Computed values

* surface reaction Hf(NH)F_ads → HfF_ads + NH_ads at the Hf/N-terminated (100) surface of HfN: rev-vdW-DF2 (remark: the saddle has no imaginary mode on a rigid slab) breaking Hf-N bond distance at the TS 4.07 Å, net Bader charge of the adsorbate at the transition state -1.09 e, zero-point vibrational energy correction to the forward reaction barrier -0.03 eV